Computed values

Compound	System	Method	Remark	Isotropic C-13 hyperfine coupling of the atom with the most spin (charge state +1) [MHz]
interstitial O near SiO2 on the (0001) and (000-1) faces of 4H-SiC	interface 2 of SiO2 on C-face 4H-SiC (000-1), 4.9 Å into the 4H-SiC, coordinated by 1 C and 2 Si in charge state +2 and by 3 Si in charge state -2	HSE	one site in one model; this method missed its lab check	79.5